| Compound | Symmetry | System | Functional | Remark | Result |
|---|---|---|---|---|---|
| In-Zn-O in the amorphous phase (In:Zn at. ratio 2:1) | - | In atom (bonded to 6 O; to 5 O without the defect; 3.36 Å from the defect) at an O vacancy with one H 3.7 Å away (charge -1; as H on metal; the missing O was bonded to 1 In and 2 Zn; the metals nearest to the vacant site are Zn at 1.7 Å, In at 1.8 Å, Zn at 1.8 Å, Zn at 3.0 Å and In at 3.4 Å) | LAK on r2SCAN geometries | such values missed their lab check, which had only other elements; a learned potential made the glass; it may ionize in a larger cell; metals trap two of the electrons, and in HSE06 such forms are almost never as stable as charge +1 | ¹¹⁵In nuclear quadrupole coupling constant (C_Q) -168 MHz |
| Al$_{4}$Sb$_{3}$As | P-43m | point defect Pt$_\text{Al}$, atomically ordered alloy | r2SCAN+rVV10 | - | distance between Pt and its nearest neighbor As in the 0 charge state 2.44 Å; Pt dopant offset from the lattice site at q = 0 0.23 Å |